MnPd4 (I4/m), (001) surface, 7.8 Å film by HLE17 (remark: not the ground state) => calculated Eg 0.00 eV
SrMg3SnN4 (Cm), (010) surface, 6.9 Å film by HSE06 hybrid DFT => calculated Eg 0.93 eV